Computed values

When tetragonal RbNaCdS₂ (space group I4̄m2, #119) is calculated with SevenNet-0+D3(BJ) (machine-learned potential), the elastic stiffness c44 is 4.87 GPa and the Poisson's ratio from the Hill-averaged bulk and shear moduli is 0.335.